First-principles data

With PBEsol, we obtain for MnMoF6 (space group R-3) an E_form of -2.35 eV/atom.
Calculations on tetragonal RbScO₂ (space group #122) with r²SCAN yield an E_form of -2.94 eV/atom.